Computed values

| crystal | space group | theory | density [g/cm^3] | cohesion energy [eV per atom] |
|---|---|---|---|---|
| ZnBe3O4 | No. 31 | r2SCAN meta-GGA | 4.10 | 5.62 |